Computed values

[DFT-r2SCAN] La2MgPd4Zn3 (P-4m2): theoretical electronic band gap = 0.00 eV
[DFT-HSE06] Rb₃Ce₃PuS₈ (R3̄m): theoretical electronic band gap = 1.18 eV
[DFT-r2SCAN] Sr₂Ir₄Ge₃Sb (P4̄m2): Bader volume averaged over Sr sites = 17.1 Å^3, Bader volume averaged over Ir sites = 23.6 Å^3, Bader volume averaged over Ge sites = 15.9 Å^3, Bader volume averaged over Sb sites = 19.4 Å^3
[DFT-r2SCAN] LiCa4F10 (C2/m): volume magnetization μ0M = 0.061 T